Computed values

## Cu<sub>3</sub>Au (111) deposited on Hf (0001)
r2SCAN+rVV10 results
work per unit area to separate the interface into two free surfaces: 3.84 J m⁻²
smallest cross-interface atomic separation: 2.62 Å
contact potential difference: 0.155 eV

## tetragonal BaTe2(112)/tetragonal K2PtCl4(201) interface
r2SCAN+rVV10 with HSE06 band edges results
band offset VBM(BaTe<sub>2</sub>) − VBM(K<sub>2</sub>PtCl<sub>4</sub>): 2.61 eV
band offset CBM(BaTe<sub>2</sub>) − CBM(K<sub>2</sub>PtCl<sub>4</sub>): 0.619 eV

## Ni(111) on Ti-ended Ti2SC(0001) (211 MAX structure)
r2SCAN+rVV10 results
reversible work per unit area to separate the interface into two free surfaces: 4.97 J m⁻²
adhesion energy W<sub>ad</sub> (capped at twice the metal's surface energy): 4.94 J m⁻²
film–substrate separation: 2.16 Å

## CaSe (100) deposited on hexagonal MoTe<sub>2</sub> (0001)
r2SCAN+rVV10 results
work per unit area to separate the interface into two free surfaces: 0.327 J m⁻²
smallest cross-interface atomic separation: 3.77 Å
interface dipole: -0.235 eV

## BeNb on ZrO<sub>2</sub>
DFT-r2SCAN results
remark: a learned potential made the glass; this method failed a lab check: effective work function on HfO₂
EWF: 3.84 eV

## V/SiGe (100) stack
r2SCAN with HSE06 band edges results
φ<sub>Bn</sub>: 0.616 eV
φ<sub>Bp</sub>: 0.419 eV

## junction between ZnSe<sub>1−x</sub>Te<sub>x</sub> (x = 0.3125) and Hg<sub>x</sub>Mg<sub>1−x</sub>S (x = 0.0625) on ZnSe(110)
HSE06 with spin–orbit coupling results
band offset CBM(Hg<sub>0.0625</sub>Mg<sub>0.9375</sub>S) − CBM(ZnSe<sub>0.6875</sub>Te<sub>0.3125</sub>): -0.0398 eV
band offset VBM(ZnSe<sub>0.6875</sub>Te<sub>0.3125</sub>) − VBM(Hg<sub>0.0625</sub>Mg<sub>0.9375</sub>S): 1.89 eV
theoretical band gap of ZnSe<sub>0.6875</sub>Te<sub>0.3125</sub>: 1.94 eV
theoretical band gap of Hg<sub>0.0625</sub>Mg<sub>0.9375</sub>S: 3.79 eV

## SnSe<sub>2</sub> (0001)/hexagonal MoS<sub>2</sub> (0001) heterojunction
r2SCAN+rVV10 with HSE06 band edges results
band offset VBM(SnSe<sub>2</sub>) − VBM(MoS<sub>2</sub>): -0.601 eV
band offset CBM(SnSe<sub>2</sub>) − CBM(MoS<sub>2</sub>): -0.779 eV

## N1 Zr3 in R-3c
DFT-r2SCAN results
formation enthalpy: -1.0 eV/atom

## Nb1 Ni6 W1 in P4/mmm
DFT-r2SCAN results
shear elastic modulus: 102 GPa
Young's modulus E: 270 GPa

## P6222 NbGe2(0001) on R-3m Sr3V2O8(0001)
r2SCAN+rVV10 with HSE06 band edges results
remark: this method failed a lab check: a barrier's change between two metals on one substrate
φ<sub>Bn</sub>: 0.985 eV
φ<sub>Bp</sub>: 4.25 eV

## Al0.875Ga0.125As0.0625Sb0.9375/GaSb on GaSb(001)
HSE06 with spin–orbit coupling results
band offset CBM(GaSb) − CBM(Al<sub>0.875</sub>Ga<sub>0.125</sub>As<sub>0.0625</sub>Sb<sub>0.9375</sub>): -0.421 eV
band offset VBM(Al<sub>0.875</sub>Ga<sub>0.125</sub>As<sub>0.0625</sub>Sb<sub>0.9375</sub>) − VBM(GaSb): -0.432 eV
theoretical band gap of Al<sub>0.875</sub>Ga<sub>0.125</sub>As<sub>0.0625</sub>Sb<sub>0.9375</sub>: 1.44 eV
theoretical band gap of GaSb: 0.589 eV

## SrBiO<sub>3</sub> (011) deposited on hexagonal MoTe<sub>2</sub> (0001)
r2SCAN+rVV10 results
work per unit area to separate the interface into two free surfaces: 0.285 J m⁻²
smallest cross-interface atomic separation: 3.39 Å
interface dipole: -0.182 eV

## junction between In<sub>0.125</sub>Al<sub>0.625</sub>Ga<sub>0.25</sub>As and In<sub>0.1875</sub>Al<sub>0.375</sub>Ga<sub>0.4375</sub>As on InP(001)
HSE06 with spin–orbit coupling results
band offset CBM(In<sub>0.1875</sub>Al<sub>0.375</sub>Ga<sub>0.4375</sub>As) − CBM(In<sub>0.125</sub>Al<sub>0.625</sub>Ga<sub>0.25</sub>As): -0.277 eV
band offset VBM(In<sub>0.125</sub>Al<sub>0.625</sub>Ga<sub>0.25</sub>As) − VBM(In<sub>0.1875</sub>Al<sub>0.375</sub>Ga<sub>0.4375</sub>As): -0.0934 eV
theoretical band gap of In<sub>0.125</sub>Al<sub>0.625</sub>Ga<sub>0.25</sub>As: 1.58 eV
theoretical band gap of In<sub>0.1875</sub>Al<sub>0.375</sub>Ga<sub>0.4375</sub>As: 1.21 eV

## Be (0001) deposited on MgO (100)
r2SCAN+rVV10 results
remark: this method failed a lab check: work of separation
work per unit area to separate the interface into two free surfaces: 0.653 J m⁻²

## film of HfSiS (001) on cubic HfO<sub>2</sub> (110)
r2SCAN+rVV10 with HSE06 band edges results
remark: this method failed a lab check: a barrier's change between two metals on one substrate
φ<sub>Bn</sub>: 3.39 eV
φ<sub>Bp</sub>: 2.04 eV

## Au (111)–baddeleyite-structured ZrO<sub>2</sub> (111) interface
r2SCAN+rVV10 results
film–substrate separation: 2.18 Å

## ZrSiO<sub>4</sub> (100)/BAs (111)A heterojunction, fit 2
r2SCAN+rVV10 with HSE06 band edges results
band offset VBM(ZrSiO<sub>4</sub>) − VBM(BAs): -4.38 eV
band offset CBM(ZrSiO<sub>4</sub>) − CBM(BAs): 0.358 eV

## film of DyH<sub>2</sub> (111) on SrO (100)
r2SCAN+rVV10 with HSE06 band edges results
remark: this method failed a lab check: a barrier's change between two metals on one substrate; 4f levels left out
φ<sub>Bn</sub>: 1.28 eV
φ<sub>Bp</sub>: 3.50 eV

## LiPd (10-10) deposited on NaHF<sub>2</sub> (01-12)
r2SCAN+rVV10 results
smallest cross-interface atomic separation: 1.84 Å
interface dipole: 1.03 eV

## AlP (110) deposited on SrTiO<sub>3</sub> (110)
r2SCAN+rVV10 results
work per unit area to separate the interface into two free surfaces: 1.73 J m⁻²
smallest cross-interface atomic separation: 1.83 Å
interface dipole: 2.09 eV

## Pd (111) deposited on Ta<sub>2</sub>N (0001), fit 3
r2SCAN+rVV10 results
work per unit area to separate the interface into two free surfaces: 5.63 J m⁻²
smallest cross-interface atomic separation: 2.47 Å
contact potential difference: 0.488 eV

## Na on AlSb(110)
r2SCAN with HSE06 band edges results
remark: this method failed a lab check: a barrier's change between two contacts on one III–V crystal; this method failed a lab check: a barrier's change between two nitrides or other such compounds on Si or Ge
φ<sub>Bn</sub>: 0.660 eV
φ<sub>Bp</sub>: 0.911 eV

## P63/mmc Al5C3N(0001) on Pnma GeSe(100)
r2SCAN+rVV10 with HSE06 band edges results
band offset VBM(Al<sub>5</sub>C<sub>3</sub>N) − VBM(GeSe): -0.165 eV
band offset CBM(Al<sub>5</sub>C<sub>3</sub>N) − CBM(GeSe): 0.804 eV

## Pt (111) deposited on PrNbO<sub>4</sub> (010)
r2SCAN+rVV10 results
smallest cross-interface atomic separation: 2.11 Å
interface dipole: 1.47 eV

## Cu<sub>3</sub>VS<sub>4</sub> (110) deposited on Si (110), fit 2
r2SCAN+rVV10 results
work per unit area to separate the interface into two free surfaces: 1.21 J m⁻²
smallest cross-interface atomic separation: 2.20 Å
interface dipole: -1.06 eV

## Hf1 Sb1 in P2<sub>1</sub>3
DFT-r2SCAN results
volume per atom: 22 Å³/atom

## Re (10-10) deposited on B<sub>6</sub>O (10-11)
r2SCAN+rVV10 results
remark: this method failed a lab check: work of separation
work per unit area to separate the interface into two free surfaces: 3.94 J m⁻²

## TiO<sub>2</sub> (110) [P4<sub>2</sub>/mnm] deposited on BaO (100), fit 2
r2SCAN+rVV10 results
work per unit area to separate the interface into two free surfaces: 0.505 J m⁻²
smallest cross-interface atomic separation: 2.85 Å
interface dipole: 1.64 eV

## HoRh (110) deposited on AlAs (110)
r2SCAN+rVV10 results
remark: this method failed a lab check: work of separation
work per unit area to separate the interface into two free surfaces: 2.18 J m⁻²

## La<sub>2</sub>SiO<sub>5</sub> (100)/RbAlF<sub>4</sub> (001) heterojunction
r2SCAN+rVV10 with HSE06 band edges results
band offset VBM(La<sub>2</sub>SiO<sub>5</sub>) − VBM(RbAlF<sub>4</sub>): 2.37 eV
band offset CBM(La<sub>2</sub>SiO<sub>5</sub>) − CBM(RbAlF<sub>4</sub>): -1.04 eV

## Pmmn CrSBr(001) on F-43m InP(110)
r2SCAN+rVV10 results
work per unit area to separate the interface into two free surfaces: 0.185 J m⁻²
smallest cross-interface atomic separation: 3.70 Å
interface dipole: 0.134 eV